- MnGaGe in I4/mmm, (001) surface, 17.2 Å film: HSE06 hybrid DFT density of electronic states g(E) within roughly 0.2 eV on either side of the Fermi level 0.307 states/eV per atom, spin polarization around the Fermi energy -13.40 %, largest single-site spin moment (m$_{max}$) 3.650 μ_B
- tetragonal La5 N1 S4 in I4/mmm, (110) slab, 5.7 Å thick layer: r2SCAN meta-GGA surface energy γ 0.6 J/m^2
- cubic Al7 Fe8 Pt1 in Fd-3m, distant dopant pair: r2SCAN meta-GGA (remark: doubtful: it includes the strain energy of another functional's geometry) energy of the pair relative to the two isolated defects -2.207 eV
- Y2Sc3GaN6 in C2/m, Zr substituting for Sc (site 1 of 2), 8.33% Zr: HSE06 hybrid DFT theoretical widest DOS gap near the Fermi level E$_{F}$ 1.283 eV, theoretical electronic gap between occupied and empty levels 0.000 eV